r²SCAN run on Pd8NiPt (Cmmm) (remark: doubtful) finished: mixing enthalpy with respect to I4/mmm Pd4Ni and I4/mmm Pd4Pt = -1.706 meV per atom